Simulation summary

r²SCAN predicts that a Mn_{Ti} center in anatase (TiO2) (M_tot = 3 μ_B at q = 0, M_tot = 4 μ_B at q = -1) (remark: such energies were too low in their lab check) has a vertical electron photoionization energy of the defect in charge state -1 of 1.28 eV.